DFT results

Formula; Symmetry; Theory; Result
MnHf(SO4)3; R3c; r²SCAN+U; "calculated least direct gap 4.42 eV; calculated band gap with spin-orbit coupling 4.35 eV"
AgC3O4N; Pbca, No. 61; DFT (r2SCAN); "energy above hull 613 meV/atom; cohesive energy 4.95 eV/atom; density 3.63 g/cm³"
Co2Al intermetallic; Cmmm, No. 65; DFT (r2SCAN); "electrons per atom (filled shells, Co 3d) 7.8; band centre from the Fermi level (filled shells, Co 3d) -2.57 eV; electrons per atom (filled shells, Al 3p) 2.5; band centre from the Fermi level (filled shells, Al 3p) -4.27 eV"
Ca2AuZn7 intermetallic; P-4m2, No. 115; DFT (r2SCAN); states at Fermi level with spin-orbit coupling 0.45 per eV per atom
La3Ru2Zn4 intermetallic; C2/m, No. 12; DFT (r2SCAN); bulk modulus 65 GPa
barium samarium molybdenum oxide (Ba2SmMoO6); P-1, No. 2; r²SCAN+U; "electron density of states mass 1.9 m_e; effective density of conduction states at 300 K 6.4e+19 per cm³; distance to the next conduction band of its spin 0.19 eV; hole mass 5.0 m_e; hole density of states mass 8.7 m_e; effective density of valence states at 300 K 6.4e+20 per cm³"
TiNbAuAl; Pmmm; DFT (r2SCAN); "quadrupole coupling size (Nb) 28.1 MHz; highest NQR line (Nb) 4.45 MHz; field gradient Vzz (Al) -2.58 ×10²¹ V/m²; field gradient's asymmetry (Al) 0.33; quadrupole coupling size (Al) 9.14 MHz; highest NQR line (Al) 2.69 MHz"
Cs2InBr5; I4mm; hybrid DFT (HSE06); calculated band gap 3.64 eV
titanium sulfide (Ti7S12); P-1, No. 2; DFT (r2SCAN); "elastic constant (C24) 0.3 GPa; elastic constant (C25) -0.5 GPa; elastic constant (C26) -0.3 GPa; elastic constant (C34) -0.4 GPa; elastic constant (C35) 0.3 GPa; elastic constant (C36) -0.4 GPa"
calcium gadolinium copper telluride (CaGdCuTe3); Cmcm, No. 63; r²SCAN+rVV10; "hole mass (along c) 0.33 m_e; hole mass (along a) 1.0 m_e; hole mass (along b) 1.4 m_e"
Zr2Ni6Rh intermetallic; C2/m, No. 12; DFT (r2SCAN); "states at the Fermi level per eV per atom of its element (Zr 4d) 0.65; states at the Fermi level per eV per atom of its element (Ni 3d) 0.86; states at the Fermi level per eV per atom of its element (Rh 4d) 0.81"
Ti4Mn3Ir intermetallic; Pmmm, No. 47; DFT (r2SCAN); "interband ε2 (3 eV) 24; interband ε2 (5 eV) 13"